Calculations on ScI3/SiCl4/H2 thermal ALD of ScSi on Sc/Si-terminated ScSi(010), cell axes ordered c < a < b (doses: 10 Pa for 2 s then 100 Pa for 10 s then 100 Pa for 10 s, with 5 s purges) with a mean-field microkinetic model on rev-vdW-DF2 (worse than guessing on published processes) (remark: this model missed its lab check; the model has no silicide that is richer in Si; saturation is unsure, as dense layers rebuild the surface; no growth of ScSi, with solid ScCl3 favoured; that may be false, as this functional puts deposition too far uphill; growth may be false, as a reactant would probably just condense) yield a net Sc deposition per ALD cycle at 100 °C of 0.00 atoms/nm², a net Sc deposition per ALD cycle at 200 °C of 0.00 atoms/nm² and a net Sc deposition per ALD cycle at 300 °C of 0.00 atoms/nm².